Simulation summary

1. a Si vacancy near the interface of SiO2 on 4H-SiC(1-100), 1.1 Å into the 4H-SiC from interface 2, at a site bonded to 3 C + 1 O: TASK (remark: one site in one model; shallow levels aren't counted; the defect moves or rebonds away from this site; includes a wider rearrangement of the stack; its rebonding leaves an atom further out short of a bond; a broken-symmetry spin state) stable charge state q at EF = EV (4H-SiC) 2 e, equilibrium charge state at EF = EC in 4H-SiC -3 e